Mg2Ge2PBi3 (space group #5), +6.75% shear deformation between [001] and [010] by M11 → calculated bandgap 3.76 eV
HfSi2C3 (space group #156) by r2SCAN meta-GGA → calculated E_g (direct) 1.320 eV
PdK2F3Br (space group #38) by SevenNet-0 (machine-learned potential) → E_f -1.93 eV/atom
AcOH (space group #166) by HSE06 hybrid DFT → average volume per atom 17.6 A^3/atom